First-principles data

According to r2SCAN+rVV10, Y$_{8}$Bi$_{7}$Te$_{9}$ [Cmm2] has an enthalpy of formation of -1.23 eV/atom.

At the hybrid DFT (HSE06) level, SrTa2O6 [R32] shows a calculated bandgap of 3.63 eV. As measured, SrTa2O6 (orthorhombic, Pnma) has a band gap of 4.4 eV.

At the DFT (r2SCAN) level, MgPt$_{2}$Al [P4/mmm] shows a magnetization M of 0.00 μB per atom.

According to hybrid DFT (HSE06), CaBe15Se16 [P-3m1] has a calculated density of 4.69 g/cm³ and a signed distance to the hull of all other phases (positive above) of 545 meV/atom.

At the DFT (r2SCAN) level, AgF2 [I4/mcm] shows an enthalpy of formation of -1.31 eV/atom. As measured, AgF2 (Pbca) has a formation enthalpy of -360 kJ/mol (298 K).

At the DFT (r2SCAN) level, GaZr$_{2}$NS$_{2}$ [P$\bar{3}$m1] shows a shear modulus of 49 GPa and a Young's modulus of elasticity of 122 GPa.

At the DFT (r2SCAN) level, a (110) slab of anhydrous magnesium chloride [P4$_{2}$/mnm] shows a VBM depth below vacuum of 8.12 eV.

According to r2SCAN+U, Ba3CoO5 [I4/mcm] has a calculated density of 5.92 g/cm³ and a signed distance to the hull of all other phases (positive above) of -12 meV/atom.

According to r2SCAN+rVV10, a (10$\bar{1}$7) slab of Ti$_{3}$Al$_{2}$N$_{2}$ [R$\bar{3}$m] has a specific surface energy of 1.55 J m-2.

According to DFT (r2SCAN), a (10$\bar{1}$1) slab of tricalcium orthophosphate [R$\bar{3}$m] has a specific surface energy of 0.88 J m-2.

At the DFT (r2SCAN) level, Mg$_{3}$CdZn$_{2}$As$_{4}$ [P4$_{2}$mc] shows an E$_{b}$ (hydrogenic donor) of 1.8 meV, a hydrogenic donor radius of 171.9 Å and a static dielectric constant for point-charge screening of 23.8.

At the r2SCAN+rVV10 level, SrLaMnAlO6 [P4/nmm] shows a highest magnetic moment on any atom of 2.40 μ_B, a magnetic polarization J of 0.00 T and an E(lowest non-FM order) − E(FM) of -17 meV per magnetic atom.

According to DFT (r2SCAN), Na2MgAl10O16F2 [P3m1] has a shear modulus of 49 GPa and a Young's modulus of elasticity of 129 GPa.

At the DFT (r2SCAN) level, NbPtAl [F-43m] shows a magnetization M of 0.00 μB per atom.

According to DFT (r2SCAN), ZnBe$_{3}$Te$_{4}$ [R3m] has a r2SCAN-calculated ε$_{inf}$ of 7.11.

At the DFT (r2SCAN) level, the (111) surface of Cu2NiAl [P4/mmm] (no spin) shows a specific surface energy of 1.64 J m-2.

At the vdW-DF-cx level, K2Sr8Te9 [R-3m] shows a calculated smallest direct gap of 2.43 eV.

At the DFT (r2SCAN) level, a (001) slab of TaWCoSn [I4/mmm] shows a specific surface energy of 0.56 J m-2.

At the r2SCANh level, RbGaH$_{3}$ [P2$_{1}$/c] shows a calculated smallest direct gap of 4.66 eV, a calculated density of 2.81 g/cm³ and a signed distance to the hull of all other phases (positive above) of 12 meV/atom.

At the a learned potential, on a structure that the potential relaxed and DFT didn't level, Ba$_{3}$TaF$_{11}$ [Fmmm] shows a volume of the MLFF-optimized structure without DFT optimization of 16.07 Å^3/atom, a ΔE$_{f}$ with both energy and relaxation from an ML potential instead of DFT of -3.923 eV/atom and a MLIP energy above competing phases (MLIP-relaxed structure, no DFT relaxation) of 19 meV/atom.

At the the Bethe-Salpeter equation (on r2SCAN's bands, from HSE06's gap) level, Rb3Mg3CH3Br8 [Ama2] (gap: HSE06) shows a first optically allowed excitonic transition energy (using the HSE06 bandgap) of 4.38 eV.

At the DFT (r2SCAN) level, a Va$_{\mathrm{Fe}}$ (q = 0) center in FeRh$_{2}$Zn [I4/mmm] (Fe-rich) shows an energy of formation of 2.84 eV.

According to DFT (r2SCAN), Li$_{2}$Ti$_{4}$N$_{5}$ [P$\bar{3}$m1] has a volume per atom of 9.1 Å^3/atom.

At the DFT (r2SCAN) level, ordered RhGa$_{0.5}$Al$_{0.5}$ [P4/mmm] shows a calculated density of 9.40 g/cm³, a signed distance to the hull of all other phases (positive above) of 2 meV/atom, a cohesive energy of the solid of 5.26 eV/atom and a density of states at the Fermi level of 0.27 per eV per atom.

At the hybrid DFT (HSE06) level, CuSc$_{15}$O$_{16}$(SeO$_{3}$)$_{8}$ [P1] shows a calculated band gap with SOC of 2.71 eV.

At the DFT (r2SCAN) level, Ir2BeSi [P21] shows a calculated density of 14.11 g/cm³, a signed distance to the hull of all other phases (positive above) of 145 meV/atom, a cohesive energy of the solid of 6.28 eV/atom and a density of states at the Fermi level of 0.27 per eV per atom.

According to DFT (r2SCAN), Ti$_{4}$RuO$_{10}$ [P4$_{2}$/mnm] has a bulk modulus B of 224 GPa.

According to DFT (r2SCAN), KSrHfTaN$_{4}$ [P2/m] has a calculated density of 7.99 g/cm³, a signed distance to the hull of all other phases (positive above) of 88 meV/atom and a cohesive energy of the solid of 5.82 eV/atom.

According to DFT (r2SCAN), Co$_{3}$Ni$_{2}$Pd [C2/m] has a calculated density of 9.68 g/cm³, a cohesive energy of the solid of 4.57 eV/atom and a density of states at the Fermi level of 0.703 per eV per atom.

At the DFT (r2SCAN) level, KB$_{5}$C [P4mm] shows a bulk modulus B of 156 GPa.

According to DFT (r2SCAN), HfSb [P213] has a bulk modulus B of 117 GPa.

At the DFT (r2SCAN) level, a (10$\bar{1}$4) slab of ScIn(BO$_{3}$)$_{2}$ [R$\bar{3}$] shows a VBM depth below vacuum of 7.07 eV.